Computed values

[BEEF-vdW] Ti8Sn [I4/mmm, tetragonal], neutral Ti vacancy (V_Ti) (next to 1 Sn and 11 Ti), supercell size: 27 atoms, chemical potential limit: Sn-rich (remark: doubtful: it includes the strain energy of another functional's geometry): formation enthalpy = 2.29 eV